r2SCAN+rVV10 run on rhombohedral LaAlO3 [R-3c] finished: formation energy = -3.71 eV/atom [experiment: formation enthalpy = -3588 kJ/mol for La2Al2O6 (298 K)]
DFT-r2SCAN run on Co₂Al₂Ge [P3m1] finished: formation energy = -0.32 eV/atom